First-principles data

At the BEEF-vdW level, V2CAsP in No. 10 (remark: doubtful: the cell and its end members may not have kept one structure) shows a mixing energy relative to V2CAs2 and V2CP2 in the R-3m structure of 47.99 meV/atom.